First-principles data

1. Mo2S8TaW [#44]: PBE+D3(BJ) density of states N(E) averaged over approximately EF ± 0.4 eV 0.218 states/eV per atom
2. I6NaPtRb [#216]: PBEsol atomic volume 37.3 Å^3/atom
3. GeS2Sb2Te2, freestanding sheet, +0.8% in-plane biaxial strain: rVV10 (remark: without LO-TO splitting) maximum zone-center phonon frequency (no LO-TO splitting) 226 cm-1
4. tetragonal lead titanium oxide, under biaxial strain of +0.5% in the (001) plane: revTPSS (remark: doubtful: the result may have an error that comes from the set-up or the analysis) electron band mass 0.78 m₀